V_O with H and F added, near the amorphous HfO2/amorphous InGa3Zn2O8 interface, in the amorphous InGa3Zn2O8, 0.7 Å away from interface 1 / HSE06 (remark: one site in one model; a metastable level; the glass itself may hold the carrier; the passivant doesn't stay bonded at the defect; this method missed its lab check) / (+1/0) charge transition level above the a-InGa3Zn2O8 VBM: 2.14 eV
defect complex of an oxygen vacancy and an added nitrogen atom near the a-Al2O3/a-InGa3Zn2O8 heterointerface, in the amorphous InGa3Zn2O8, 1.1 Å away from interface 1 / TASK (remark: one site in one model; includes a wider rearrangement of the stack; the same calculation in HSE06 missed its lab check) / (+2/-1) charge transition level above the a-InGa3Zn2O8 VBM: 1.05 eV